Calculations on an O atom (neighbours Zn at 1.85 Å (which has 4 O), Ga at 2.05 Å (6 O), In at 2.07 Å (6 O), Zn at 2.10 Å (6 O); H at 2.22 Å; 2.22 Å from the defect) at interstitial H (charge -1; as H on metal; nearest metals Ga at 1.5 Å, Zn at 2.5 Å, In at 2.6 Å, Zn at 2.9 Å and In at 3.3 Å) in melt-quenched amorphous InGaZnO₄ (quench rate 270 K/ps) with r2SCAN (remark: not checked against measurements; a learned potential made the glass; usually not the lowest form at this charge; without the cell's charged background, about 0.2 eV higher per unit of positive charge; with the core hole its sign may differ) yield an initial-state O 1s binding-energy shift (relative to its element's mean in the defect-free film) of -0.55 eV and an initial-state O 1s binding-energy shift (relative to the same atom without the defect) of -0.72 eV.